{"formula": "YGaTeO₆", "sg": "No. 163", "case": "temperature: 300, mass of: Y, mass: 24.3", "xc": "Boltzmann equation in r2SCAN, with Y's mass set to 24.3", "mean lattice thermal conductivity at 300 K by the Boltzmann equation in r2SCAN, with one element's mass changed [W/(m K)]": 12.27, "lattice thermal conductivity in its best direction at 300 K by the Boltzmann equation in r2SCAN, with one element's mass changed [W/(m K)]": 13.60, "lattice thermal conductivity in its worst direction at 300 K by the Boltzmann equation in r2SCAN, with one element's mass changed [W/(m K)]": 9.61, "ratio of the best direction's lattice thermal conductivity to the worst's at 300 K by the Boltzmann equation in r2SCAN, with one element's mass changed": 1.42, "mean lattice thermal conductivity with one isotope of each element at 300 K by the Boltzmann equation in r2SCAN, with one element's mass changed [W/(m K)]": 12.41, "mean width of the phonons, as a share of their frequency, at 300 K by the Boltzmann equation in r2SCAN, with one element's mass changed [%]": 1.35}